DFT results

Calculations on a Si interstitial defect (Si_i) in beta-Ga2O3 [No. 12] (charge state +4) with HSE (remark: rough, as a distortion around the defect is nearly unstable) yield an on-site force constant of Si along the softest direction of 40.2 eV/Å², an on-site IFC of Si (intermediate axis) of 42.9 eV/Å² and a Si self-force constant along the stiffest principal axis of 49.1 eV/Å².